## reaction Ir(EtCp)(chd)* → Ir(EtCp)* + chd* on Ir(111) precovered with 5.6 NH per nm², 1.61 nm² cell, chd: 1,3-cyclohexadiene
harmonic transition-state theory on optB88-vdW//rev-vdW-DF2 results
remark: the same calculation in rev-vdW-DF2 missed its lab check on clean surfaces' barriers; the layer rearranges into a lower form than its reference; the surface itself rearranges; counts from the reactant's rearranged layer; the top may be too high, as its layer is in a higher form than the reactant's; the search may have missed a lower arrangement of the layer; DFT didn't follow the whole path; may be too fast, as any rise to the separated fragments isn't counted
log10 of the forward rate constant in s⁻¹ at 200 °C: -8.0
log10 of the forward rate constant in s⁻¹ at 300 °C: -4.2
log10 of the forward rate constant in s⁻¹ at 400 °C: -1.6